First-principles data

Formula  System  Theory  Remark  Transition level ε(−/+) measured down from the CBM [eV]
substitutional chlorine impurity (Cl_O) in low-density (4.75 g cm⁻³) amorphous InGaZnO₄  where the host O had bonds of 1.83 Å to Ga, 2.00 Å to Zn and 2.06 Å to In  DFT-r2SCAN  a learned potential made the glass; not checked against measurements; one site in one model; the ion has left its site, so it's more like an interstitial near a neutral vacancy  -0.45